Relaxed structures from a DFT study of a Ge dangling bond (backed by two Ge and one Si) near the interface of SiO2 on relaxed Si0.25Ge0.75(001)

They can include metastable forms and reference structures, such as a clean host or a free molecule. Learned potentials proposed many of the starting structures, and made any amorphous part.

A reaction's end (Ge70H6O72Si66), relaxed in r2SCAN:
214
Lattice="11.2212 0 0 0 11.2212 0 0.0683 0.5976 30.4881" pbc="T T T"
O 10.557 5.573 0.128
O 11.144 0.326 0.347
O 3.571 11.127 0.44
Ge 6.673 1.174 0.502
Ge 1.67 7.419 0.486
O 5.367 9.3 0.464
Si 4.791 4.821 0.712
Si 6.678 6.38 0.726
Si 0.973 1.495 0.821
Si 10.089 10.379 0.816
Si 9.625 4.491 0.907
Si 5.882 8.37 1.718
Si 2.762 0.377 1.821
Ge 5.667 2.937 1.926
Ge 2.906 5.813 1.874
Ge 8.346 0.186 2.026
Ge 0.099 8.648 1.956
Ge 11.046 3.037 2.119
Ge 8.3 5.751 2.332
Ge 4.174 1.603 3.329
Ge 1.455 4.407 3.336
Ge 4.298 7.263 3.286
Ge 7.049 9.82 3.32
Ge 1.58 10.025 3.314
Ge 9.861 7.273 3.418
Ge 9.707 1.592 3.521
Ge 7.004 4.19 3.594
Ge 0.036 0.134 4.748
Si 2.913 8.622 4.744
Ge 5.588 11.306 4.688
Si 2.828 3.005 4.757
Ge 5.564 5.744 4.795
Ge 0.028 5.786 4.777
Si 8.477 8.612 4.824
Si 8.433 2.938 4.99
Ge 1.435 1.594 6.134
Ge 1.472 7.223 6.124
Ge 7.061 7.167 6.143
Ge 6.994 1.485 6.192
Si 4.172 4.361 6.177
Si 9.858 4.38 6.202
Si 4.229 9.972 6.155
Si 9.854 9.978 6.172
Ge 2.845 0.155 7.545
Ge 5.632 8.592 7.54
Ge 0.027 2.982 7.569
Ge 5.586 2.958 7.554
Ge 2.817 5.771 7.565
Ge 8.457 5.763 7.578
Ge 0.027 8.593 7.561
Ge 8.461 11.342 7.582
Ge 4.202 1.576 9.012
Ge 9.84 1.573 8.993
Ge 7.049 4.331 8.984
Ge 1.435 4.358 9.006
Ge 4.222 7.194 8.976
Ge 9.831 7.194 9.005
Ge 7.051 9.949 9
Ge 1.452 9.971 9
Si 2.842 2.993 10.399
Si 8.468 2.967 10.382
Ge 5.609 5.75 10.376
Ge 11.212 5.737 10.405
Si 2.855 8.583 10.391
Si 8.433 8.585 10.393
Ge 0.023 11.372 10.414
Ge 5.636 11.374 10.404
Si 9.805 9.958 11.74
Ge 1.462 1.608 11.797
Ge 7.082 1.596 11.789
Si 9.818 4.325 11.779
Si 4.211 4.364 11.767
Ge 1.449 7.154 11.757
Ge 7.028 7.178 11.767
Si 4.237 9.959 11.757
Ge 8.421 5.721 13.143
Ge 11.179 8.541 13.088
Ge 11.24 3.004 13.216
Ge 5.655 3.051 13.16
Ge 2.824 5.712 13.203
Ge 5.587 8.568 13.188
Ge 2.905 11.384 13.151
Ge 8.483 11.362 13.184
Ge 1.389 9.956 14.417
Ge 4.339 1.603 14.578
Ge 9.842 1.597 14.634
Ge 9.832 7.085 14.552
Ge 4.139 7.183 14.633
Ge 7.084 9.916 14.579
Ge 1.447 4.338 14.726
Ge 6.997 4.459 14.68
Si 8.508 8.524 15.933
Si 2.664 8.592 15.914
Si 2.884 2.868 16.046
Si 8.428 3.018 15.982
Ge 0.083 11.344 15.955
Ge 5.758 11.364 15.998
Ge 11.241 5.814 16.132
Ge 5.566 5.919 16.141
Ge 3.771 10.365 17.031
Si 2.042 0.856 17.128
Si 10.311 9.508 17.11
Si 7.221 1.549 17.337
Si 0.837 7.831 17.252
Si 4.271 4.294 17.381
Si 7.059 7.387 17.432
Ge 9.903 4.203 17.484
H 10.922 3.159 17.964
O 8.433 0.901 18.275
O 7.736 6.269 18.394
Si 5.557 2.666 18.543
O 3.307 5.083 18.499
O 6.495 8.548 18.466
H 3.972 10.006 18.499
O 9.895 9.933 18.652
O 1.867 0.803 18.789
O 1.035 7.704 18.901
O 4.375 1.603 18.976
Si 8.886 5.5 19.226
Si 9.016 11.085 19.373
O 0.899 5.217 19.648
Si 2.939 1.586 19.721
O 2.292 3.044 19.85
Si 2.392 4.627 19.759
O 9.951 6.612 19.762
O 6.233 3.175 19.926
Si 0.332 6.703 19.963
Si 6.661 9.165 19.959
O 7.71 10.389 20.04
O 9.979 0.622 20.457
O 8.167 4.83 20.524
O 5.217 9.696 20.502
Si 6.716 4.273 20.989
O 5.594 5.439 21.026
O 7.162 8.017 21.008
O 3.198 0.998 21.187
O 2.993 5.128 21.161
O 3.976 7.515 21.283
O 0.674 7.151 21.471
Si 4.236 5.978 21.704
Si 4.428 8.996 21.745
Si 10.565 11.469 21.933
O 10.059 9.952 22.147
O 3.135 9.833 22.211
O 0.954 11.458 22.184
O 6.839 3.52 22.399
Si 2.563 11.348 22.38
Si 6.95 7.998 22.618
O 5.549 8.787 22.927
O 9.907 1.242 23.02
Si 0.529 6.902 23.057
O 6.912 6.481 23.162
O 4.247 5.808 23.313
O 11.057 5.483 23.395
O 8.162 8.685 23.391
Si 9.686 9.148 23.485
O 10.773 7.998 23.705
O 3.099 0.655 23.814
O 1.968 7.003 23.768
Si 6.569 3.068 23.919
O 5.181 2.266 24.076
O 7.71 2.006 24.337
Si 9.321 1.962 24.341
O 9.841 3.468 24.342
Si 3.231 6.303 24.479
Si 10.154 4.999 24.647
Si 7.2 5.936 24.667
O 6.599 4.432 24.816
O 8.803 5.867 24.836
O 9.724 10.089 24.76
Si 4.077 1.397 24.876
O 2.794 5.022 25.347
O 3.963 7.388 25.422
O 9.796 1.235 25.709
O 3.169 2.442 25.702
O 6.555 7.003 25.716
O 4.766 11.597 25.947
O 10.985 5.123 26.022
Si 10.243 10.931 25.995
H 1.157 8.297 26.11
O 0.637 10.847 26.117
Si 3.21 3.885 26.407
Si 5.208 7.6 26.433
H 1.075 7.737 26.592
O 5.235 9.167 26.86
O 4.654 4.193 27.06
Si 4.521 10.592 27.212
O 9.6 10.291 27.337
O 2.916 10.433 27.37
Si 1.442 11.043 27.515
O 2.183 3.867 27.63
Si 10.728 5.06 27.608
O 5.012 6.716 27.778
O 1.373 1.387 27.864
O 9.224 5.571 27.946
O 10.943 3.541 28.172
Si 5.235 5.165 28.208
O 6.795 4.755 28.338
O 0.572 6.074 28.303
Si 1.193 2.882 28.416
Si 10.308 9.751 28.686
O 0.646 10.226 28.667
O 5.048 11.171 28.652
O 10.34 8.153 28.874
Si 8.066 5.428 29.064
Si 0.17 7.077 29.518
O 4.509 4.973 29.642
H 7.426 2.319 29.744
O 7.534 6.831 29.732
O 9.5 10.4 29.921
O 1.576 2.878 29.979
O 8.665 4.475 30.253
Si 5.098 11.342 30.289
H 2.742 9.034 30.436

A reaction's end (Ge70H6O72Si66), relaxed in r2SCAN:
214
Lattice="11.2212 0 0 0 11.2212 0 0.0683 0.5976 30.4881" pbc="T T T"
O 10.62 5.531 0.107
O 5.587 9.219 0.342
O 11.174 0.276 0.372
Ge 6.761 1.172 0.484
Ge 1.691 7.405 0.483
Si 4.821 4.8 0.729
Si 1.046 1.425 0.785
Si 6.722 6.34 0.753
Si 10.101 10.344 0.824
O 3.871 11.033 0.753
Si 9.682 4.453 0.881
Si 5.945 8.351 1.7
Si 2.831 0.367 1.907
Ge 5.697 2.907 1.927
Ge 2.933 5.808 1.879
Ge 8.386 0.178 2.044
Ge 0.124 8.629 1.963
Ge 11.121 2.994 2.081
Ge 8.366 5.704 2.328
Ge 1.477 4.403 3.334
Ge 4.315 7.287 3.271
Ge 7.061 9.825 3.323
Ge 1.584 10.025 3.34
Ge 4.197 1.637 3.389
Ge 9.881 7.261 3.425
Ge 9.752 1.596 3.515
Ge 7.028 4.179 3.591
Ge 5.607 11.307 4.707
Ge 0.051 0.137 4.767
Si 2.847 3.035 4.789
Ge 0.048 5.779 4.782
Ge 5.587 5.755 4.779
Si 2.929 8.621 4.755
Si 8.494 8.612 4.823
Si 8.463 2.934 4.986
Ge 1.457 1.598 6.146
Ge 1.491 7.217 6.131
Ge 7.08 7.168 6.144
Ge 7.024 1.484 6.198
Si 4.199 4.386 6.189
Si 9.877 4.377 6.208
Si 4.245 9.971 6.167
Si 9.869 9.977 6.18
Ge 5.649 8.59 7.546
Ge 2.863 0.157 7.556
Ge 0.044 2.982 7.579
Ge 5.61 2.963 7.555
Ge 2.838 5.78 7.581
Ge 8.474 5.763 7.581
Ge 0.044 8.591 7.565
Ge 8.479 11.34 7.594
Ge 4.221 1.582 9.016
Ge 9.855 1.574 9.003
Ge 7.065 4.335 8.991
Ge 1.452 4.361 9.013
Ge 4.239 7.202 8.99
Ge 9.844 7.195 9.01
Ge 7.064 9.95 9.008
Ge 1.465 9.973 9.006
Si 2.857 2.994 10.406
Si 8.481 2.969 10.39
Ge 11.225 5.739 10.411
Ge 5.622 5.751 10.385
Si 2.868 8.588 10.4
Si 8.446 8.585 10.401
Ge 0.036 11.373 10.423
Ge 5.649 11.377 10.41
Si 9.816 9.96 11.748
Ge 1.473 1.61 11.805
Ge 7.093 1.599 11.795
Si 9.828 4.328 11.787
Si 4.222 4.367 11.775
Ge 1.46 7.157 11.762
Ge 7.04 7.179 11.776
Si 4.247 9.965 11.765
Ge 11.189 8.542 13.094
Ge 11.249 3.006 13.224
Ge 5.663 3.052 13.167
Ge 2.831 5.714 13.209
Ge 8.43 5.721 13.153
Ge 5.595 8.571 13.193
Ge 2.913 11.387 13.161
Ge 8.492 11.366 13.19
Ge 1.395 9.958 14.425
Ge 4.345 1.609 14.587
Ge 9.848 1.601 14.644
Ge 9.843 7.087 14.558
Ge 4.143 7.187 14.637
Ge 7.091 9.921 14.582
Ge 1.452 4.341 14.736
Ge 7.003 4.458 14.69
Si 8.515 8.527 15.932
Si 2.667 8.594 15.923
Si 8.431 3.019 15.996
Ge 0.087 11.346 15.962
Ge 5.761 11.364 16.001
Si 2.887 2.871 16.056
Ge 11.245 5.817 16.145
Ge 5.563 5.918 16.144
Ge 3.775 10.368 17.034
Si 2.045 0.856 17.136
Si 10.313 9.51 17.117
Si 7.213 1.549 17.344
Si 0.84 7.836 17.266
Si 4.263 4.302 17.395
Si 7.057 7.391 17.419
Ge 9.9 4.212 17.501
H 10.918 3.169 17.988
O 8.413 0.894 18.292
O 7.734 6.285 18.393
O 6.481 8.561 18.437
Si 5.553 2.674 18.549
O 3.292 5.083 18.514
H 3.975 10.015 18.503
O 9.895 9.937 18.657
O 1.87 0.795 18.797
O 1.034 7.716 18.917
O 4.368 1.62 18.994
Si 8.879 5.521 19.235
Si 9.006 11.077 19.385
Si 2.928 1.592 19.733
O 0.883 5.233 19.668
O 2.259 3.043 19.848
Si 2.37 4.627 19.77
O 9.942 6.634 19.772
O 6.25 3.18 19.922
Si 6.642 9.153 19.939
Si 0.323 6.722 19.982
O 7.708 10.361 20.05
O 9.964 0.62 20.468
O 8.153 4.859 20.535
O 5.202 9.691 20.484
Si 6.707 4.283 20.991
O 5.563 5.427 21.025
O 7.113 7.972 20.965
O 3.19 1.012 21.202
O 2.969 5.112 21.179
O 3.943 7.508 21.25
O 0.655 7.178 21.491
Si 4.209 5.979 21.701
Si 4.407 8.985 21.719
Si 10.559 11.472 21.942
O 3.12 9.828 22.19
O 10.06 9.953 22.155
O 0.949 11.464 22.188
O 6.838 3.525 22.398
Si 2.557 11.344 22.383
Si 6.918 7.955 22.577
O 5.527 8.757 22.899
O 9.904 1.242 23.031
O 6.88 6.447 23.146
Si 0.494 6.92 23.076
O 4.222 5.846 23.313
O 8.15 8.629 23.315
O 10.994 5.506 23.375
Si 9.646 9.142 23.476
O 10.761 8.027 23.746
O 3.102 0.623 23.825
O 1.923 6.991 23.809
Si 6.554 3.064 23.912
O 5.175 2.243 24.046
O 7.7 2.013 24.338
Si 9.311 1.958 24.351
O 9.843 3.461 24.362
Si 3.206 6.303 24.491
Si 10.122 5.004 24.642
Si 7.157 5.926 24.661
O 9.554 10.088 24.747
O 6.552 4.424 24.816
O 8.758 5.849 24.843
Si 4.09 1.375 24.872
O 2.806 4.997 25.337
O 3.915 7.387 25.452
O 9.763 1.216 25.719
O 3.189 2.42 25.701
O 6.51 7.008 25.695
O 10.975 5.154 25.999
O 0.547 10.737 26.026
Si 10.152 10.89 25.972
O 4.802 11.597 25.951
Si 3.215 3.864 26.403
Si 5.177 7.599 26.444
O 5.193 9.164 26.886
O 4.645 4.179 27.083
Si 4.487 10.6 27.209
O 9.519 10.256 27.326
O 2.868 10.478 27.254
Si 1.367 11.022 27.4
O 2.159 3.829 27.599
Si 10.732 5.103 27.587
O 1.188 1.379 27.688
O 5.011 6.706 27.786
O 9.227 5.61 27.933
O 10.922 3.59 28.174
Si 5.243 5.157 28.217
Si 1.138 2.845 28.346
O 6.807 4.756 28.333
O 0.585 6.127 28.252
O 0.598 10.173 28.553
Si 10.258 9.729 28.665
O 4.955 11.173 28.679
O 10.301 8.14 28.913
Si 8.081 5.433 29.056
Si 0.184 7.085 29.502
H 2.536 11.631 29.566
O 4.532 4.965 29.658
O 7.544 6.824 29.74
H 7.54 2.343 29.756
H 2.047 11.113 29.752
O 1.591 2.753 29.891
O 9.502 10.41 29.915
O 8.697 4.474 30.232
Si 5.231 11.299 30.308
H 2.771 9.022 30.443

A reaction's end (Ge70H6O72Si66), relaxed in r2SCAN:
214
Lattice="11.2212 0 0 0 11.2212 0 0.0683 0.5976 30.4881" pbc="T T T"
O 10.603 5.56 0.12
H 2.546 8.601 0.097
O 11.128 0.324 0.367
O 3.569 11.147 0.433
Ge 6.667 1.21 0.507
Ge 1.623 7.475 0.541
O 5.395 9.36 0.526
Si 4.798 4.85 0.705
Si 6.685 6.398 0.73
Si 0.963 1.495 0.814
Si 10.059 10.391 0.84
Si 9.648 4.502 0.902
Si 5.904 8.391 1.75
Si 2.755 0.386 1.817
Ge 5.652 2.963 1.931
Ge 2.906 5.849 1.868
Ge 8.328 0.215 2.04
Ge 0.041 8.659 2.002
Ge 11.055 3.045 2.12
Ge 8.312 5.759 2.323
Ge 4.165 1.614 3.329
Ge 1.46 4.428 3.331
Ge 4.303 7.279 3.295
Ge 7.056 9.841 3.349
Ge 1.567 10.037 3.318
Ge 9.708 1.61 3.528
Ge 9.835 7.277 3.455
Ge 7.007 4.206 3.59
Ge 5.58 0.1 4.698
Si 2.908 8.636 4.747
Ge 0.034 0.149 4.757
Si 2.824 3.02 4.757
Ge 0.028 5.794 4.786
Ge 5.567 5.758 4.799
Si 8.468 8.626 4.855
Si 8.431 2.955 4.993
Ge 1.431 1.612 6.139
Ge 1.471 7.235 6.129
Ge 6.993 1.5 6.196
Si 4.173 4.373 6.178
Si 9.855 4.392 6.21
Ge 7.05 7.181 6.161
Si 4.221 9.986 6.162
Si 9.857 9.992 6.185
Ge 2.839 0.17 7.55
Ge 0.022 2.994 7.577
Ge 5.585 2.97 7.559
Ge 2.816 5.782 7.567
Ge 8.454 5.776 7.586
Ge 0.029 8.604 7.569
Ge 5.62 8.606 7.551
Ge 8.458 11.356 7.588
Ge 4.201 1.587 9.016
Ge 9.837 1.584 9
Ge 7.047 4.341 8.99
Ge 1.434 4.37 9.009
Ge 4.216 7.203 8.984
Ge 9.829 7.205 9.011
Ge 1.452 9.983 9.007
Ge 7.047 9.961 9.004
Si 2.84 3.003 10.402
Si 8.465 2.977 10.388
Ge 11.211 5.747 10.409
Ge 5.606 5.759 10.381
Si 2.852 8.592 10.398
Si 8.43 8.595 10.397
Ge 5.633 11.384 10.409
Ge 11.241 11.382 10.42
Si 9.803 9.967 11.744
Ge 1.461 1.616 11.801
Ge 7.08 1.604 11.793
Si 9.817 4.334 11.783
Si 4.209 4.372 11.771
Ge 1.447 7.162 11.761
Ge 7.027 7.186 11.771
Si 4.236 9.967 11.761
Ge 8.419 5.729 13.146
Ge 11.177 8.548 13.09
Ge 11.239 3.012 13.22
Ge 5.652 3.058 13.163
Ge 2.822 5.72 13.206
Ge 5.585 8.575 13.191
Ge 2.903 11.39 13.155
Ge 8.481 11.37 13.187
Ge 1.388 9.961 14.419
Ge 4.34 1.608 14.581
Ge 9.841 1.603 14.636
Ge 9.834 7.091 14.553
Ge 4.138 7.188 14.635
Ge 7.085 9.921 14.581
Ge 1.447 4.343 14.731
Ge 6.995 4.463 14.682
Si 8.511 8.528 15.931
Si 2.662 8.597 15.915
Si 2.884 2.871 16.048
Si 8.426 3.023 15.984
Ge 0.081 11.349 15.956
Ge 5.759 11.366 16
Ge 11.239 5.819 16.135
Ge 5.563 5.921 16.142
Ge 3.77 10.368 17.03
Si 2.04 0.857 17.127
Si 10.311 9.512 17.112
Si 7.222 1.551 17.339
Si 0.836 7.835 17.255
Si 4.271 4.295 17.384
Si 7.06 7.389 17.424
Ge 9.898 4.211 17.487
H 10.917 3.166 17.968
O 8.434 0.909 18.282
O 7.733 6.28 18.398
O 6.492 8.562 18.443
Si 5.556 2.663 18.544
O 3.298 5.079 18.499
H 3.968 10.011 18.499
O 9.896 9.939 18.654
O 1.864 0.796 18.789
O 1.031 7.705 18.904
O 4.369 1.606 18.973
Si 8.881 5.506 19.23
Si 9.016 11.088 19.378
O 0.888 5.215 19.644
Si 2.934 1.582 19.72
O 2.279 3.038 19.848
Si 2.379 4.62 19.755
O 9.946 6.615 19.772
O 6.243 3.154 19.929
Si 6.658 9.167 19.94
Si 0.329 6.703 19.965
O 7.707 10.389 20.037
O 9.975 0.618 20.471
O 8.161 4.828 20.524
O 5.214 9.692 20.487
Si 6.712 4.263 20.987
O 5.58 5.42 21.002
O 7.159 8.006 20.973
O 3.2 0.993 21.185
O 2.978 5.121 21.158
O 3.97 7.505 21.256
O 0.679 7.15 21.472
Si 4.228 5.969 21.684
Si 4.427 8.983 21.725
Si 10.569 11.467 21.945
O 3.133 9.818 22.193
O 10.074 9.948 22.164
O 0.96 11.459 22.187
O 6.829 3.515 22.401
Si 2.568 11.335 22.373
Si 6.953 7.977 22.582
O 5.552 8.763 22.901
O 9.911 1.237 23.034
O 6.927 6.453 23.112
Si 0.52 6.884 23.054
O 4.248 5.805 23.292
O 11.033 5.465 23.363
O 8.164 8.662 23.356
Si 9.683 9.129 23.488
O 10.771 7.981 23.713
O 3.116 0.625 23.808
O 1.946 6.954 23.79
Si 6.566 3.068 23.925
O 5.195 2.239 24.091
O 7.73 2.037 24.354
Si 9.34 1.955 24.363
O 9.904 3.444 24.402
Si 3.244 6.292 24.469
Si 10.165 4.995 24.645
Si 7.198 5.933 24.629
O 6.566 4.443 24.808
O 8.794 5.832 24.817
O 9.684 10.051 24.778
Si 4.082 1.369 24.879
O 2.885 5.016 25.377
O 3.961 7.427 25.363
O 6.569 7.045 25.639
O 9.797 1.199 25.721
O 3.156 2.413 25.686
O 11.006 5.197 26.005
Si 10.225 10.892 26.005
O 4.76 11.571 25.96
O 0.62 10.776 26.125
Si 3.243 3.842 26.416
Si 5.213 7.594 26.373
O 5.217 9.139 26.877
O 4.69 4.055 27.103
Si 4.512 10.571 27.229
O 9.575 10.28 27.356
O 2.903 10.439 27.398
Si 1.42 11.036 27.516
O 2.195 3.855 27.621
Si 10.756 5.122 27.594
O 5.021 6.613 27.644
O 1.316 1.391 27.819
O 9.25 5.626 27.947
O 10.95 3.594 28.145
Si 5.275 5.104 28.178
O 6.844 4.739 28.312
O 0.603 6.135 28.287
Si 1.176 2.885 28.391
Si 10.287 9.762 28.711
O 0.625 10.241 28.686
O 5.054 11.147 28.666
O 10.325 8.166 28.904
Si 8.088 5.446 29.055
H 4.336 7.834 29.235
Si 0.185 7.107 29.523
O 4.559 4.999 29.627
O 7.516 6.835 29.723
H 4.378 8.382 29.731
H 7.439 2.354 29.759
O 9.475 10.413 29.942
O 1.552 2.856 29.955
O 8.687 4.497 30.245
Si 5.105 11.37 30.298

A reaction's end (Ge70H6O72Si66), relaxed in r2SCAN:
214
Lattice="11.2212 0 0 0 11.2212 0 0.0683 0.5976 30.4881" pbc="T T T"
Ge 1.874 7.867 0.081
O 10.636 5.614 0.163
O 11.142 0.338 0.342
O 5.398 9.305 0.447
O 3.594 11.139 0.44
Ge 6.707 1.154 0.499
Si 4.859 4.764 0.723
Si 6.692 6.376 0.729
Si 0.979 1.495 0.818
H 2.047 6.237 0.834
Si 10.099 10.377 0.819
Si 9.67 4.531 0.893
Si 5.879 8.368 1.702
Si 2.768 0.371 1.817
Ge 0.156 8.613 1.832
Ge 5.714 2.895 1.941
Ge 8.357 0.17 2.034
Ge 3.009 5.642 2.009
Ge 11.039 3.027 2.112
Ge 8.323 5.757 2.328
Ge 4.181 1.59 3.33
Ge 4.29 7.296 3.28
Ge 7.051 9.807 3.32
Ge 1.556 10.008 3.277
Ge 1.425 4.338 3.399
Ge 9.896 7.295 3.367
Ge 9.702 1.588 3.526
Ge 7.025 4.194 3.589
Ge 0.037 0.121 4.735
Si 2.888 8.634 4.737
Ge 5.591 11.292 4.689
Si 2.84 2.967 4.789
Ge 5.562 5.74 4.782
Ge 0.018 5.797 4.774
Si 8.498 8.601 4.804
Si 8.436 2.938 4.997
Ge 1.433 1.562 6.146
Ge 1.473 7.217 6.123
Ge 7.072 7.162 6.127
Ge 6.996 1.478 6.191
Si 4.179 4.356 6.178
Si 9.861 4.379 6.204
Si 4.227 9.962 6.151
Si 9.857 9.972 6.166
Ge 5.637 8.582 7.529
Ge 0.032 2.975 7.567
Ge 5.591 2.951 7.556
Ge 2.82 5.766 7.563
Ge 8.455 5.756 7.577
Ge 0.027 8.588 7.558
Ge 8.464 11.335 7.578
Ge 2.847 11.357 7.555
Ge 4.203 1.569 9.011
Ge 9.842 1.568 8.991
Ge 7.051 4.324 8.986
Ge 1.438 4.352 9.004
Ge 4.227 7.188 8.972
Ge 9.829 7.19 9.002
Ge 7.051 9.943 8.994
Ge 1.452 9.957 9.006
Si 2.843 2.987 10.399
Si 8.47 2.96 10.383
Ge 5.61 5.744 10.376
Ge 11.213 5.732 10.401
Si 2.859 8.572 10.392
Si 8.432 8.581 10.391
Ge 0.023 11.367 10.414
Ge 5.638 11.368 10.402
Si 9.805 9.954 11.739
Ge 1.462 1.603 11.796
Ge 7.083 1.59 11.788
Si 9.819 4.321 11.778
Si 4.212 4.359 11.767
Ge 1.45 7.146 11.757
Ge 7.029 7.174 11.766
Si 4.237 9.954 11.756
Ge 8.422 5.718 13.142
Ge 11.18 8.536 13.086
Ge 2.906 11.379 13.15
Ge 5.656 3.046 13.159
Ge 11.241 3.001 13.216
Ge 2.825 5.707 13.204
Ge 5.588 8.565 13.188
Ge 8.483 11.358 13.184
Ge 1.389 9.952 14.416
Ge 4.339 1.6 14.577
Ge 9.84 1.595 14.634
Ge 9.832 7.083 14.552
Ge 4.138 7.18 14.632
Ge 7.083 9.914 14.58
Ge 1.446 4.335 14.728
Ge 6.997 4.457 14.68
Si 8.508 8.522 15.934
Si 2.663 8.591 15.914
Si 2.884 2.866 16.045
Si 8.427 3.018 15.982
Ge 0.083 11.343 15.953
Ge 5.756 11.362 15.998
Ge 11.24 5.813 16.133
Ge 5.565 5.918 16.141
Ge 3.769 10.364 17.03
Si 2.04 0.856 17.127
Si 10.309 9.509 17.111
Si 7.216 1.551 17.336
Si 0.835 7.832 17.253
Si 4.268 4.296 17.381
Si 7.058 7.387 17.433
Ge 9.9 4.204 17.486
H 10.92 3.16 17.966
O 8.428 0.902 18.273
O 7.733 6.269 18.395
Si 5.553 2.668 18.544
O 3.301 5.085 18.496
O 6.494 8.549 18.467
H 3.97 10.006 18.499
O 9.895 9.938 18.652
O 1.863 0.805 18.788
O 1.031 7.706 18.902
O 4.371 1.606 18.974
Si 8.883 5.501 19.23
Si 9.013 11.088 19.373
Si 2.935 1.589 19.719
O 0.894 5.22 19.65
O 2.287 3.048 19.847
Si 2.388 4.631 19.758
O 9.947 6.614 19.765
O 6.228 3.177 19.928
Si 0.328 6.706 19.966
Si 6.658 9.167 19.959
O 7.708 10.39 20.04
O 9.973 0.631 20.456
O 8.162 4.83 20.527
O 5.214 9.699 20.502
Si 6.709 4.278 20.99
O 5.59 5.446 21.02
O 7.158 8.019 21.009
O 3.194 1.001 21.185
O 2.991 5.132 21.158
O 3.971 7.521 21.283
O 0.671 7.158 21.472
Si 4.232 5.983 21.702
Si 4.425 9.001 21.745
Si 10.559 11.482 21.934
O 3.132 9.838 22.21
O 10.045 9.969 22.151
O 0.949 11.462 22.18
O 6.822 3.527 22.402
Si 2.557 11.353 22.377
Si 6.946 8.001 22.62
O 5.547 8.794 22.927
O 9.91 1.264 23.018
Si 0.523 6.911 23.058
O 6.901 6.485 23.167
O 4.244 5.81 23.311
O 11.034 5.5 23.392
O 8.162 8.682 23.391
Si 9.681 9.158 23.489
O 10.781 8.021 23.706
O 3.09 0.662 23.811
O 1.961 6.99 23.773
Si 6.56 3.075 23.924
O 5.175 2.267 24.089
O 7.708 2.018 24.334
Si 9.32 1.979 24.341
O 9.838 3.485 24.357
Si 3.227 6.293 24.479
Si 10.147 5.018 24.657
Si 7.189 5.944 24.674
O 6.588 4.439 24.822
O 8.791 5.878 24.845
O 9.708 10.101 24.763
Si 4.07 1.391 24.88
O 2.808 5.003 25.343
O 3.95 7.379 25.427
O 9.793 1.249 25.707
O 3.165 2.425 25.722
O 6.54 7.009 25.723
O 4.754 11.577 25.939
O 10.988 5.158 26.023
Si 10.226 10.944 25.997
H 1.181 8.32 26.117
O 0.62 10.847 26.128
Si 3.209 3.873 26.416
Si 5.19 7.593 26.444
H 1.084 7.756 26.591
O 5.201 9.158 26.878
O 4.651 4.174 27.081
Si 4.503 10.592 27.218
O 9.57 10.32 27.338
O 2.895 10.464 27.397
Si 1.413 11.055 27.529
O 2.171 3.869 27.629
Si 10.725 5.11 27.612
O 5 6.701 27.784
O 1.312 1.397 27.88
O 9.207 5.603 27.92
O 10.931 3.588 28.181
Si 5.232 5.155 28.221
O 0.551 6.13 28.312
Si 1.168 2.903 28.421
O 6.794 4.755 28.361
O 5.053 11.183 28.644
Si 10.257 9.761 28.691
O 0.615 10.217 28.674
O 10.261 8.166 28.877
Si 8.073 5.45 29.056
Si 0.183 7.165 29.53
O 4.509 4.964 29.66
O 7.529 6.847 29.728
H 7.464 2.334 29.76
O 9.471 10.441 29.923
O 1.57 2.893 29.98
O 8.712 4.515 30.238
Si 5.112 11.346 30.279
